First-principles data

r2SCAN on r2SCAN+rVV10 geometries predicts that a C atom (in C5CrO5; bonded to O and Cr; C-O 1.15 Å, C-Cr 1.89 Å; one of 4 alike) of the adsorbed product of the step Cr(CO)6 → Cr(CO)5* + CO on (101) face of alpha-cristobalite SiO₂ carrying 4.9 hydroxyls per square nanometre as single silanols (areal coverage of 0.61 per square nanometer) (remark: the product may have lower forms) has a Bader atomic charge q(C) in the electronic ground state of 0.91 e and a CLS_max − CLS_min for C 1s over like atoms (initial state) of 0.07 eV.
r2SCAN+rVV10 predicts that a surface O atom (bonded to H and Hf, and to Ru of the adsorbate; 0.1 Å above the adsorbate-free surface's top heavy atom) beside the adsorbed product of the step Ru(dmbd)(CO)3 → Ru(dmbd)(CO)2* + CO (dmbd = 2,3-dimethylbutadiene) on hydroxylated m-HfO₂(-111) with terminal and bridging OH coverages of 2.3 and 2.3 nm⁻² (areal coverage of 0.76 per square nanometer) (remark: the product may have lower forms) has a d(O–H) of 0.96 Å, a d(O–Hf) of 2.10 Å and a distance from surface O to the bonded Ru atom of the adsorbate of 2.23 Å.
HSE06 hybrid DFT gives the (Ga(Al)–V(N)) defect complex in wurtzite AlN (q = -2, S = 1/2, approximate Cs symmetry) a net spin magnetization summed over all Al sites of 0.66 electrons, a net spin magnetization summed over all Ga sites of 0.05 electrons and a net spin magnetization summed over all N sites of 0.28 electrons.
GGA-PBEsol gives the band of the Si-H stretch of SiH bonded to three Si (2 modes per cell) at the reacting site after the step Ga(CH3)3(g) → Ga(CH3)2* + CH3* (at two bonded surface atoms (bare Si and bare Si)) on otherwise H-covered Si(110) (1.3 nm² cell) (remark: the product may have lower forms) an average bond length for the stretching mode of 1.514 Å.
LAK with a full core hole on r2SCAN geometries gives an O atom (neighbours In at 2.06 Å (which has 5 O), In at 2.07 Å (5 O), In at 2.23 Å (6 O)) in InGaZnO₄ (amorphous, low density, 5.53 g/cm³) (quenched structure 7, no defects, broadening of 1 eV, energy axis shifted so the ZnO peak matches experiment) (remark: such values missed their lab check; a learned potential made the glass) a leading-edge position of the O K-edge XAS at σ_abs = 0.25 Mb of 531.36 eV, an O K-edge XAS centroid (528–548 eV) of 538.08 eV, a photon energy of the 1st of 2 absorption maxima at the oxygen K edge of 533.1 eV and an O K-edge NEXAFS peak energy (2nd peak out of 2) of 536.9 eV.
RPBE on r2SCAN geometries gives the recoil ejection of AlCl2 from the surface of bare α-Al₂O₃(0001) treated so that O is replaced by 2 Cl (5.1 per nm²) (AlCl₂ with 2 Al-Cl bonds to the surface given a translational kick straight out along the normal, its Al starting 1.59 Å under the highest atom, in a 1.37 nm² cell at 0 K) (remark: not checked against measurements) an unrelaxed binding energy of AlCl₂ (cost of removal as a neutral unit, all atoms fixed) of 4.51 eV.
DD-r2SCAN predicts that Au on Zr's site in monoclinic ZrO2 (P21/c) (net spin 1 μB at charge +2 and 0 μB at charge +1, in a metastable form at charge +1) (remark: the host also self-traps holes; from an extrapolated curve; such barriers missed their lab check, and real ones can be far lower) has a classical hole capture barrier at charge +1 from the configuration coordinate diagram of 0.03 eV and an E_b (Marcus), hole capture, q = +1 of 0.04 eV.
r2SCAN+rVV10 gives the band of the antisymmetric C-H stretch of CH3 bonded to two Ru (one mode per cell) at the reacting site after the step AlMe3 → AlMe2* + Me* on bare Ru(0001) (1.0 nm² cell) (remark: not checked against measurements; the product may have lower forms) an IR band intensity per simulation cell (electric field along the surface normal) of 0.1 km/mol.
rev-vdW-DF2 predicts that the loss of one H atom from adsorbed CH₃CH₂I to the Ir(111) surface, leaving CH₃CHI* and H*, at a fluorine precoverage of 11.6 atoms per nm² (A = 1.03 nm²) (remark: this method missed its lab check on clean surfaces' barriers; any barrier to entering the layer is left out) has a saddle-point energy with respect to the gaseous reactant of -1.62 eV.
r2SCAN meta-GGA gives Pt impurity at the bcc-Mo Σ13(431)[-111] STGB (most favorable segregation site, 1 solute per 1.01 nm²) a distance from the Pt solute to the nearest Mo atom of 2.53 Å, a q_Bader of the Pt solute of -1.48 e and a Voronoi volume V_V of solute Pt of 15.9 Å3.